| formula | symmetry | case | functional | remark | result | experiment |
|---|---|---|---|---|---|---|
| rhombohedral TiPbSc2O6 | R3 | - | MACE-MPA-0 (machine-learned potential) | - | atomic volume 12.8 Å3/atom | - |
| orthorhombic Pd2ZrY | Amm2 | - | DFT (PBEsol) | - | atomic volume 19.9 Å3/atom | - |
| hexagonal BaNaP | P-62m | - | PET-OMAD-S (machine-learned potential) | - | bulk elastic modulus 35 GPa | - |
| tetragonal SnAuPd | I4mm | - | HISS | without LO-TO splitting | maximum zone-center phonon frequency (no LO-TO splitting) 149 cm-1 | - |
| rhombohedral BiRbTe2 | R-3m | - | DFT (PBEsol) | - | CBM effective mass 0.14 mₑ | - |
| rock-salt TiN | Fm-3m | -1% biaxial strain in the (111) plane | DFT-LDA | - | calculated band gap 0.00 eV | unstrained TiN (rock-salt (B1), Fm-3m): band gap = 0 eV (a metal, no gap) |
| CaYB2O6 | R-3 | - | HISS | - | elastic stiffness constant C44 44.91 GPa; Poisson's ratio (Hill) 0.321; polycrystalline longitudinal elastic wave velocity vl 6.885 km s⁻¹; transverse elastic wave velocity in the polycrystal 3.537 km s⁻¹; Debye temperature ΘD from the average sound velocity 511.7 K | - |
| orthorhombic Pb3Au6Nb2Ta | Cmmm | - | PET-OMAD-S (machine-learned potential) | - | formation energy from the elements -0.01 eV/atom | - |
| tetragonal GaRb2H5 | I4mm | - | hybrid DFT (HSE06) | - | CBM effective mass 0.78 mₑ | - |
| rhombohedral MoV2N3 | R32 | - | HSE12s | - | atomic volume 8.7 Å3/atom | - |
| Mg2LuAs2 | P-3m1 | - | PET-OMAD-S (machine-learned potential) | - | atomic volume 21.6 Å3/atom | - |
| monoclinic MgCaAsN3 | P2_1 | - | DFT (r2SCAN) | - | atomic volume 13.4 Å3/atom | - |
| trigonal Hg2Mg2SSe3 | P3m1 | -3% biaxial strain in (10-10), no Poisson relaxation | PET-OMAD-S (machine-learned potential) | - | energy difference ΔE with respect to the unstrained lattice 16.76 meV atom⁻¹; mean in-plane stress σ∥ (positive = tensile) -3.556 GPa | - |
| monoclinic Cd2Zn2STe3 | C2 | - | DFT (r2SCAN) | - | mean nearest-neighbour (NN) distance of zinc for a coordination number of 4 2.578 angstrom; mean nearest-neighbour (NN) distance of cadmium for a coordination number of 4 2.765 angstrom | - |
| rhombohedral In2AlRbI6 | R3 | - | WC | doubtful: it includes the strain energy of another functional's geometry | formation energy from the elements -0.84 eV/atom | - |
| Tl2PdCl3Br | Amm2 | +1.6% uniaxial strain along [001], other dimensions held | DFT (r2SCAN) | - | min. optical phonon freq. at Γ (imag. as negative) 30.60 cm-1; mean high-frequency relative permittivity 3.745; direction-averaged n(0) 1.935 | - |